r2SCAN molecular dynamics predicts that one impact of a neutral 25 eV F atom on freely suspended single-layer graphene (incident along the normal, aimed at a point 0.1 Å from the highest C atom, on a line that passes 0.10 Å from C at the top and 1.36 Å from C at the top, slab at 0 K) (remark: one trajectory, not a mean) has a maximum depth d_max of F below the topmost host atom (negative above it) of -0.82 angstrom, a nearest approach of the impinging particle to any carbon atom of 0.94 angstrom and a peak recoil kinetic energy of any single C atom in the slab of 16.13 eV.